{"formula": "amorphous SiO2 surface with OH at an areal density of 4.1 nm⁻²", "case": "C atom (in CH2O; bonded to 2 H and O, and to O of the surface) of reacted HCHO (inserted into a surface Si-O bond), areal coverage of 0.69 per square nanometer", "xc": "r2SCAN ΔSCF on r2SCAN+rVV10 geometries", "remark": "not checked against measurements; one small patch, and a learned potential made the glass; the surface is metastable, as it has a lower form; other products may be lower", "C 1s CLS (reference: C bonded to 2 H and O in HCHO gas) [eV]": -0.25, "initial-state part of the C 1s shift (relative to C bonded to 2 H and O in gaseous HCHO) [eV]": 1.41, "final-state (screening) part of the C 1s shift (relative to C bonded to 2 H and O in gaseous HCHO) [eV]": -1.66}
{"formula": "clean (0001) surface of ruthenium", "case": "C atom (in C14H17Ru; bonded to 2 H and C, and to 2 Ru of the surface) of the adsorbed product of the step Ru(EtCp)2 → C14H17Ru* + H* (Ru(EtCp)2 dissociates at a C-H bond of an ethyl's CH3), areal coverage of 0.99 per square nanometer", "xc": "RPBE ΔSCF on r2SCAN+rVV10 geometries", "remark": "not checked against measurements; the product may have lower forms", "C 1s core-level shift (CLS), vacuum-aligned by adding the adsorbate-free surface's work function, referenced to C bonded to H, 2 C and Ru in an isolated Ru(EtCp)2 molecule (heavy-neighbour distances 1.43, 1.43 and 2.18 Å) [eV]": -0.53}